Calculations on a F_O-N_O pair in bixbyite indium(III) oxide (charge +1, spin 1/2, about C1 symmetry, nucleus: In with 5 O at 2.13 to 2.26 Å and 1 N at 2.20 Å, 2.2 Å from the atom with the most spin) with PBEsol on HSE06 geometries (remark: the isotropic part lacks core polarization) yield an A_iso(¹¹⁵In) of -152 MHz and an anisotropic ¹¹⁵In hyperfine interaction constant b (A∥ = a + 2b) of -2.55 MHz.
Calculations on Nᵢ in IGZO [#10] (Ga and Zn ordered in rows, charge +2, spin 1/2, about Cs symmetry, nucleus: In with 6 O at 2.09 to 2.43 Å and 1 N at 2.20 Å, 2.2 Å from the atom with the most spin) with HSE06 (remark: the isotropic part lacks core polarization) yield an A_iso(¹¹⁵In) of -58.5 MHz and an anisotropic ¹¹⁵In hyperfine interaction constant b (A∥ = a + 2b) of -3.53 MHz.